DFT results

## InGa2Al2As4P [Cm]
PBE+D3 results
remark: doubtful: it includes the strain energy of another functional's geometry
excess enthalpy over a mechanical mixture of Cm InGa$_2$Al$_2$As$_5$ and Cm InGa$_2$Al$_2$P$_5$: 6.575 meV atom⁻¹